- amorphous In-Ga-O with In:Ga = 2:1, In atom (bonded to 5 O; 3.23 Å from the defect) at an O vacancy holding one H (charge -1; as H on metal; the missing O was bonded to 1 In and 2 Ga; nearest metals In at 1.5 Å, Ga at 2.1 Å, Ga at 2.1 Å, In at 3.2 Å and Ga at 3.4 Å): LAK on r²SCAN geometries (remark: such values missed their lab check, which had only other elements; a learned potential made the glass; the structure isn't a minimum in HSE06; it may ionize in a larger cell; metals trap two of the electrons, and in HSE06 such forms are almost never as stable as charge +1) ¹¹⁵In quadrupole coupling C_Q (eQV_zz/h) -184 MHz
- a-In–Ga–Zn–O with cation ratio In:Ga:Zn = 10:1:1, In atom (bonded to 5 O; to 6 O without the defect; 3.59 Å from the defect) at interstitial H (charge -1; as H on metal; nearest metals In at 1.9 Å, In at 2.0 Å, Zn at 2.5 Å, In at 3.0 Å and In at 3.6 Å): LAK on r²SCAN geometries (remark: such values missed their lab check, which had only other elements; a learned potential made the glass; usually not the lowest form at this charge) ¹¹⁵In quadrupole coupling C_Q (eQV_zz/h) -264 MHz
- amorphous In-Zn-O with In:Zn = 2:1, In atom (bonded to 6 O; 3.93 Å from the defect) at an O vacancy (charge +2; the missing O was bonded to 4 In; nearest metals In at 2.4 Å, In at 2.4 Å, In at 2.7 Å, In at 2.9 Å and Zn at 3.6 Å): LAK on r²SCAN geometries (remark: such values missed their lab check, which had only other elements; a learned potential made the glass) ¹¹⁵In quadrupole coupling C_Q (eQV_zz/h) -349 MHz
- a-In–Ga–Zn–O with cation ratio In:Ga:Zn = 2:3:1, In atom (bonded to 6 O; 3.30 Å from the defect) at an O vacancy with one H 5.5 Å away (charge +1; as H on metal; the missing O was bonded to 1 In and 2 Ga; the metals nearest to the vacant site are Ga at 1.8 Å, Ga at 2.1 Å, In at 2.3 Å, Ga at 2.8 Å and Ga at 3.3 Å): r2SCAN (remark: such values missed their lab check, which had only other elements; a learned potential made the glass) ¹¹⁵In quadrupole coupling C_Q (eQV_zz/h) -246 MHz, η (EFG) 0.32
- amorphous In2O3 (a-In2O3), In atom (with a share of the trapped electrons; neighbours O at 2.07, 2.10, 2.17 and 2.27 Å; nearest metal In at 2.78 Å; 2.5 Å from the defect) at interstitial H (charge -1; as a hydroxyl; nearest metals In at 2.5 Å, In at 2.6 Å, In at 2.7 Å, In at 2.9 Å and In at 3.0 Å): HSE06 on r²SCAN geometries (remark: such values missed their lab check, which had only other elements; a learned potential made the glass; it may ionize in a larger cell; metals trap two of the electrons, and in HSE06 such forms are almost never as stable as charge +1) ¹¹⁵In quadrupole coupling C_Q (eQV_zz/h) 145 MHz, η (EFG) 0.73
- amorphous In-Zn-O with In:Zn = 5:1, In atom (bonded to 6 O; 2.18 Å from the defect) at an O vacancy (charge +2; the missing O was bonded to 4 In; nearest metals In at 2.2 Å, In at 2.2 Å, In at 2.4 Å, In at 2.4 Å and In at 3.0 Å): r2SCAN (remark: such values missed their lab check, which had only other elements; a learned potential made the glass) ¹¹⁵In quadrupole coupling C_Q (eQV_zz/h) -156 MHz, η (EFG) 0.33